formula  case  functional  remark  W 4f7/2 core-electron binding energy (CEBE) from E$_F$ on a scale anchored to one measured line [eV]  W 4f7/2 binding energy shift relative to the substrate peak [eV]  initial-state contribution to the W 4f7/2 core-level shift relative to the substrate peak [eV]  final-state component of the W 4f7/2 CLS (referenced to the substrate line) [eV]
clean W(110)  surface W atom (bonded to H and 10 W, and to C of the adsorbate; level with the adsorbate-free surface's top heavy atom; one of 3 alike) beside intact adsorbed Ru(EtCp)2, surface coverage 0.88 nm⁻²  r²SCAN ΔSCF on r²SCAN+rVV10 geometries  its lab check passed, but had no case like this; partly dissociated, with a bond stretched by over 18%  31.28  -0.12  -0.01  -0.11